DFT results

orthorhombic C4H5BrN2S (Pca21) by r2SCAN+rVV10 -> n-type DOS effective mass 21 m_0, effective density of states at the conduction band edge at room temperature 2.3e+21 cm⁻³, E_CB2 − E_CB1 0.00 eV, hole effective mass 5.8 m_0, hole DOS effective mass 6.4 m_0, hole effective density of states (Nv) at room temperature 4.1e+20 cm⁻³
BaLa(BO3)2 (C2/c) by r2SCAN -> average atomic basin volume of barium from Bader analysis 24.4 Å3, average atomic basin volume of lanthanum from Bader analysis 18.3 Å3, average atomic basin volume of boron from Bader analysis 1.6 Å3, average atomic basin volume of oxygen from Bader analysis 16.7 Å3
tetragonal As2 Mg1 Zr2 (P4/mbm) by r2SCAN -> principal EFG component V_zz at the Mg site -1.00 ×10²¹ V/m², asymmetry parameter of the electric field gradient at Mg 0.00, magnitude of the Mg quadrupole coupling constant 4.83 MHz, highest nuclear quadrupole resonance frequency of magnesium 1.45 MHz, principal EFG component V_zz at the Zr site 9.55 ×10²¹ V/m², asymmetry parameter of the electric field gradient at Zr 0.94
tetragonal Rb1 S4 Y1 (P4/nbm) by r2SCAN -> calculated E_gap 1.4 eV
orthorhombic Ga1 K1 Sb1 (Pmmn), antimony-121 Mössbauer spectra by r2SCAN+rVV10 -> δ_IS (Sb, rel. to InSb) 0.00 mm/s, Sb quadrupole interaction eQV_zz 6.69 mm/s, principal EFG component V_zz at the Sb site -15.3 ×10²¹ V/m², asymmetry parameter of the electric field gradient at Sb 0.14
orthorhombic O6 Pb2 Pt1 (Pnnm) by r2SCAN -> band-gap shift per unit pressure 31.6 meV/GPa, calculated slope of E_g versus the natural logarithm of volume -2.80 eV, calculated V(∂E_g^dir/∂V) -3.38 eV, bulk modulus −V(∂P/∂V) 88.6 GPa
Ba3Y2O5Cl2 (I4/mmm) by r2SCAN shifted to the HSE06 gap -> real part of the refractive index at 589 nm with the electric field perpendicular to c 1.89, index of refraction along c at a wavelength of 589 nm 1.90
hexagonal C1 Ga1 Ta1 V1 (P63mc) by r2SCAN -> magnetic moment at the V site 0.28 Bohr magnetons